Calculated properties

Q: What does HSE06 hybrid DFT give for a dangling bond on a Ge atom back-bonded to three Ge atoms, with Cl added, near the interface between GeO2 and Ge(001) (1.5 Å on the germanium side of interface no. 2) (remark: one site in one model; the site was built around H, so may be tight; a lower structure may be missing; not checked against measurements)?
A: The energy gain on capture of a free Cl atom (positive if bound) without change of the charge state 0 is 2.64 eV, the binding energy relative to an isolated Cl atom with the Fermi level at the Ge valence band maximum (positive = bound) is 2.64 eV, the binding energy Eb with respect to a free Cl atom (EF at Ge mid-gap, Eb > 0 if bound) is 2.33 eV and the Cl binding energy with respect to the isolated atom, Fermi energy at the conduction-band edge of Ge (positive if binding is favourable) is 2.00 eV.

Task: estimate the r²SCAN molecular dynamics result for one impact of a neutral 25 eV Xe atom on Mo(110), with half a layer of O in threefold hollows (2×1) (incident along the normal, on a line that passes 0.97 Å from Mo 0.1 Å below the top and 1.70 Å from Mo at the top, slab at 0 K, depths below the host's highest atom, negative above it) (remark: one trajectory, not a mean).
Answer: projectile KE after 61.2 fs 3.72 eV, projectile KE after 103.1 fs 0.25 eV, projectile KE after 187.1 fs 1.20 eV, projectile KE after 268.1 fs 1.91 eV, projectile KE after 340.1 fs 2.10 eV and projectile KE after 412.1 fs 1.90 eV

Task: estimate the DFT (PBEsol) result for polar orthorhombic (Pca21) Hf0.5Zr0.5O2 with Mg on 6.25% of the cation sites and W on 6.25% of the cation sites (0 GPa, Hf14Zr14Mg2W2O64 quasirandom supercell, single configuration, single domain, 1-axis on the long axis, 3-axis on the polarization vector as defined from cubic fluorite) (remark: not checked against measurements).
Answer: elastic constant C11 335 GPa, elastic constant C22 365 GPa, elastic constant C33 359 GPa, elastic constant C23 120 GPa, elastic constant C13 98 GPa and elastic constant C12 131 GPa

Task: estimate the DD-PBE0 on HSE06 geometries result for N on O's site next to Si on Al's site in alpha-Al2O3 (R-3c) (charge +1, spin 1/2, about C1 symmetry, nucleus: Al with 5 O at 1.82 to 1.99 Å and 1 N at 2.16 Å, 2.16 Å from the atom with the most spin) (remark: the isotropic part lacks core polarization).
Answer: isotropic ²⁷Al HFCC 1.43 MHz and ²⁷Al dipolar hyperfine coupling b (A∥ = a_iso + 2b) 3.60 MHz

Task: estimate the HSE06 hybrid DFT result for In on Si's site next to Te on Si's site in diamond cubic Si (Fd-3m) (net spin 0 μB at charge +1 and 1 μB at charge 0) (remark: depends on the cell's size; such values missed their lab check).
Answer: ΔE_rel at q = +1, initial geometry q = 0 0.04 eV, dimensionless Huang–Rhys coupling constant S for the defect relaxing in charge state +1 from its charge 0 geometry 2.5, effective vibrational energy ħΩ of the charge +1 state along the +1/0 configuration coordinate 14 meV, ΔE_rel at q = 0, initial geometry q = +1 0.03 eV, dimensionless Huang–Rhys coupling constant S for the defect relaxing in charge state 0 from its charge +1 geometry 2.1 and effective vibrational energy ħΩ of the charge 0 state along the +1/0 configuration coordinate 12 meV

Task: estimate the LAK with a full core hole on r²SCAN geometries result for an O atom (neighbours Ga at 1.81 Å (which has 4 O), Zn at 1.94 Å (3 O), In at 2.09 Å (5 O); 2.86 Å from the defect) at an O vacancy (charge 0; the missing O was bonded to 1 Ga and 3 Zn; nearest metals Zn at 1.6 Å, Ga at 1.7 Å, Zn at 2.3 Å, Zn at 2.5 Å and In at 3.2 Å) in amorphous In-Ga-Zn oxide (In:Ga:Zn = 3:2:1) (1 eV broadening, energy scale calibrated to ZnO's measured peak) (remark: such values missed their lab check; a learned potential made the glass).
Answer: X-ray absorption onset E_onset at the O K edge (0.25 Mb criterion) 532.16 eV, intensity-weighted mean energy of the O K-edge absorption (528–548 eV) 538.50 eV, photon energy of the 1st of 3 absorption maxima at the oxygen K edge 534.1 eV, absorption peak position E_peak at the O K edge (peak 2 of 3) 537.5 eV and O K-edge absorption peak energy (3rd of 3 peaks) 544.2 eV

Task: estimate the DFT (PBEsol) result for the N adatom on the (110) surface of cubic RuAl (ruthenium aluminide) (#221) (N bound to 2 terrace Ru midway between steps, N–N spacing 10.3 Å parallel to the steps, which run along [1-11] between 10.9 Å terraces on non-reconstructed vicinal (5 4 -1)) (remark: converged only to about 0.04 eV).
Answer: ΔWF from the clean surface, lower of its 2 distinct values 0.10 eV and change in the work function from the clean surface's, the higher of its 2 distinct values 0.11 eV

Task: estimate the r²SCAN+rVV10 result for the reaction CH3(g) + H* → CH4(g) (abstraction by a radical) at a surface Sn atom next to Ge on H-terminated Ge(001)-(2×1) (cell cross-section 2.56 nm² parallel to the surface) (remark: not checked against measurements).
Answer: E_rxn (separated products vs. separated reactants) -1.84 eV, pre-desorption reaction energy, from separated reactants to adsorbed products -1.98 eV and product desorption energy 0.14 eV

Task: estimate the PBEsol on r²SCAN geometries result for Li on Si's site in ZrSi2 (Cmcm) (the lowest of the inequivalent sites, rich limits set by the pure elements or spontaneous vacancies, ignoring other compounds) (remark: not checked against measurements).
Answer: dissolution energy of Li from bulk Li (Zr-rich) -0.63 eV and dissolution energy of Li from bulk Li (Si-rich) 0.51 eV

Q: What does r²SCAN + one-dimensional multiphonon theory with HSE06 coupling give for a Cu_Ga center in CuAu-I ordered InGaAs2 (#115) (overall spin moment 1 μB when the defect charge is -1, 0 μB when it is -2) (remark: one charge would lose its carrier to a band; from an extrapolated curve; other routes probably dominate; such values missed their lab check badly, and real capture can be far faster)?
A: The electron-capture cross section of the -1 charge state at 300 K, direct multiphonon process is 2.7e-22 cm² and the hole capture cross section by direct multiphonon emission at 300 K for the defect in charge state -2 is 1e-19 cm².

Q: What does DFT (PBEsol) give for Cl substituting for N at the Σ5 (210)[001] symmetric tilt grain boundary in rock-salt TiN (one solute atom per 0.80 nm²) (remark: not checked against measurements; the solute relaxes over 1 Å off that site)?
A: The lowest segregation energy, referenced to a substitutional site in bulk TiN (negative values favour segregation) is -2.64 eV.

Task: estimate the r²SCAN on HSE06 geometries result for a Fe_Hf center in zircon-type hafnium silicate (charge +1, spin 7/2, about C1 symmetry, nucleus: Si with 4 O at 1.60 to 1.66 Å, 3.32 Å from the atom with the most spin).
Answer: spin density integrated over the atom's Voronoi cell -0.011 electrons

Task: estimate the r²SCAN with HSE06 band edges result for interstitial Ag in rutile MgF2 (P42/mnm) (in the growth that favours it most, with chemical potentials relative to the elements of 0 eV for Ag) (remark: a lower state may be missing; an unsure finite-size correction; not checked against measurements).
Answer: formation energy at the VBM for charge state +3 -2.89 eV

Q: What does HSE06 hybrid DFT give for Ga on Si's site next to interstitial Cu in α-quartz SiO2 (P3221) (charge -1, spin 1/2, about C1 symmetry, nucleus: O with 2 Si at 1.61 to 1.69 Å, 2.77 Å from the atom with the most spin) (remark: this charge is never the stable one)?
A: The Np↑ − Np↓ in the atom's PAW sphere is 0.082 electrons.

Task: estimate the HSE06 on r²SCAN geometries result for an O atom (bonded to 3 In; 3.39 Å from the defect) at an O vacancy holding one H (charge +1; as H on metal; the missing O was bonded to 4 In; nearest metals In at 1.9 Å, In at 2.4 Å, In at 2.4 Å, In at 2.8 Å and Zn at 3.5 Å) in amorphous In-Zn oxide (In:Zn = 2:1) (remark: such values missed their lab check; a learned potential made the glass).
Answer: C_Q(¹⁷O) 5.74 MHz

Task: estimate the DD-PBE0 on HSE06 geometries result for Os on Si's site in β-Si3N4 (P63/m) (charge +2, spin 1, about Cs symmetry, nucleus: Si with 4 N at 1.71 to 1.76 Å, 3.02 Å from the atom with the most spin, mean of 2 alike) (remark: the ground state is unsure; the isotropic part lacks core polarization).
Answer: ²⁹Si isotropic hyperfine coupling constant -4.37 MHz and A_dip(²⁹Si) (A∥ = A_iso + 2A_dip) -1.17 MHz

Task: estimate the PBE0-D3(BJ)//ωB97X-D3(BJ) result for gas-phase electron-impact dissociative ionization of NbF5·THF to neutral NbF4·THF + F⁺, with 2 electrons outgoing (thf: tetrahydrofuran) (remark: not checked against measurements).
Answer: thermodynamic energy threshold E_thr at 0 K 22.72 eV

Task: estimate the CCSD(T)//ωB97X-D3(BJ) result for the gas-phase dissociative electron attachment e⁻ + B(NCO)3 → B(NCO)2⁻ + NCO (remark: not checked against measurements).
Answer: thermodynamic energy threshold E_thr at 0 K 4.32 eV

Q: What does r²SCAN with semicore states give for an O atom (bonded to 4 In at 2.08 to 2.50 Å) in amorphous In-Zn oxide (In:Zn = 5:1) (defect-free, quenched sample 6) (remark: such values missed their lab check; a learned potential made the glass)?
A: The C_Q(¹⁷O) is 3.48 MHz.

Q: What does BEEF-vdW on rev-vdW-DF2 geometries give for an ordered monolayer of the carboxylic acid C5H10O2 (R-COOH → RCOO* + H*, R = butyl, H* on a surface anion) on bare rutile TiO2(110) (3.49 molecules per nm², 2 per cell) (remark: not checked against measurements; sensitive to the slab's thickness; protons moved, so the layer isn't quite the equation's product)?
A: The grafting energy per molecule from the vapour onto the ungrafted surface (favourable when negative) is -1.42 eV.

Q: What does DFT (PBEsol) give for a single Ru adatom on Pt(111) under 3% of biaxial compression (remark: the same calculation in r2SCAN+rVV10 missed its lab check on metal adatoms)?
A: The adsorption energy relative to the free atom (negative = bound) is -5.012 eV.

Q: What does DFT (PBEsol) give for the fcc Ir Σ5(001) twist GB with Mo solute (number of solute atoms per unit GB area = 1.35 nm⁻²) (remark: the same calculation in r2SCAN missed its lab check)?
A: The ΔE_seg of the lowest-energy segregation site vs. the most stable bulk Ir site (negative = favourable) is -0.19 eV.

Task: estimate the LAK on r²SCAN geometries result for an O atom (bonded to 2 In and 2 Ga; 2.84 Å from the defect) at an O vacancy (charge 0; the missing O was bonded to 1 In and 2 Ga; nearest metals In at 1.5 Å, Ga at 1.8 Å, Ga at 2.5 Å, Ga at 3.0 Å and Ga at 3.6 Å) in non-crystalline In-Ga oxide of metal composition In:Ga = 1:1 (remark: such values missed their lab check; a learned potential made the glass).
Answer: C_Q(¹⁷O) 2.55 MHz

Q: What does RPBE//rev-vdW-DF2 give for SiH3Cl on the Si-terminated (111) surface of NiSi2 precovered with 15.6 Ni/nm² (1.15 nm² of surface per periodic cell) (remark: the same calculation in rev-vdW-DF2 missed its lab check on clean surfaces)?
A: The Ead (negative = bound) is -0.89 eV.